DFT results

Al3Co3TaTi (space group #115) by EAM (force field) (remark: without LO-TO splitting) → ω_max(Γ) 329 cm⁻¹
NbTi3N4 (space group #139), -0.5% biaxial strain in the (110) plane by PBE → out-of-plane strain normal to (110) 0.345 %